First-principles data

Formula; Case; Theory; Length of the new Ge-H bond in the product [Å]
Ge(111), with one H on each top Ge atom; etch step (*Ge)SiH2Cl + HCl(g) → *GeH + SiH2Cl2(g) (HCl breaking the last Si-Ge back bond), 1.25 nm² cell; r2SCAN+rVV10; 1.54